Computed values

Compound	Case	Functional	Remark	Result
C DB backed by three Si atoms near the 4H-SiC(0001)/Al₂O₃ interface	0.9 Å into the 4H-SiC from interface 2, the C face, (000-1), of 4H-SiC against Al2O3, total charge 0, reaction: C• + H2 → C-H + H	LC-ωPBE	one path at one site in one model; the released atom ends up bonded, not free; the products have a lower arrangement; the same calculation in HSE06 missed its lab check	barrier height for the reverse reaction 0.40 eV; energy of the final state relative to the initial state -0.31 eV
slab of Si(111) whose top-layer atoms are each capped with one F	etch step (*Si)2SiF2 + H2O(g) → (*Si)SiF2(OH) + *SiH (H2O breaking the Si-Si back bond; once the site has reacted with 1 F2), periodic slab with a lateral area of 1.15 nm²	HSE06-D3(BJ)//r2SCAN+rVV10 with a ωB97M-V cluster correction	r2SCAN+rVV10 missed its lab check on barriers; a higher saddle may lie on the way; an adsorbed atom starts beneath the surface; other bonds change too; the saddle covers only a later part of the step; the saddle covers only part of the step	energy barrier for the reverse reaction 1.55 eV